| crystal | space group | case | functional | formation energy [eV per atom] |
|---|---|---|---|---|
| In3Ga3As2Sb4 | C222 | 1/1 superlattice | MACE-MPA-0 (machine-learned potential) | 0.02 |
| RbScS2 | R3m | - | HSE06 | -1.91 |